Simulation summary

- molybdenum(IV) sulfide [R-3m]: DFT (LDA) N(E) within ~0.2 eV of EF 0.431 states/eV per atom, ⟨vF⟩ 3.859 10⁵ m/s